We ran r²SCAN+rVV10 shifted to the HSE06 gap on C6H11BrO2 (P21/c, no. 14) and found that its n (λ = 589 nm, E at 8° to a) is 1.57, its RI at 589 nm (close to the ab-plane normal) is 1.67 and its index of refraction for b-polarized light (589 nm) is 1.71.
When CsIn2TiBr6 (Cm, no. 8) is calculated with r²SCAN+U+rVV10 shifted to the HSE06 gap, the refractive index at 589 nm at 6° to the c axis is 2.24, the index of refraction at 589 nm approximately perpendicular to the bc-plane is 2.40 and the index of refraction for b-polarized light (589 nm) is 2.88.
When C11H11ClFeSi (Cc, no. 9) is calculated with r²SCAN+rVV10 shifted to the HSE06 gap, the n (λ = 589 nm, E at 30° to a) is 1.75, the index of refraction for b-polarized light (589 nm) is 1.78 and the refractive index at 589 nm at 35° to the c axis is 1.82.
When LiAgPuBr6 (P-31c, no. 163) is calculated with r²SCAN+rVV10 shifted to the HSE06 gap, the refractive index at 589 nm (E ⊥ c) is 2.34 and the refractive index n_c at 589 nm is 2.51.
We ran r²SCAN+rVV10 shifted to the HSE06 gap on K4AgBr6 (P4/mnc, no. 128) and found that its refractive index at 589 nm (E ⊥ c) is 1.15 and its refractive index n_c at 589 nm is 0.11.
We ran r²SCAN+rVV10 shifted to the HSE06 gap on Cs3AuH4 (Imm2, no. 44) and found that its n_a(589 nm) is 2.39, its index of refraction for b-polarized light (589 nm) is 2.17 and its refractive index n_c at 589 nm is 2.38.
When C14H18Cl2N6O6Pd (P-1, no. 2) is calculated with r²SCAN+rVV10 shifted to the HSE06 gap, the refractive index at 589 nm at 37° to the c axis is 1.69, the n (λ = 589 nm, E at 26° to a) is 1.82 and the n (λ = 589 nm, E at 40° to b) is 1.99.
When C7H4F2O2 (P21/c, no. 14) is calculated with r²SCAN+rVV10 shifted to the HSE06 gap, the index of refraction at 589 nm approximately perpendicular to the bc-plane is 1.57, the index of refraction for b-polarized light (589 nm) is 1.87 and the refractive index at 589 nm at 4° to the c axis is 1.91.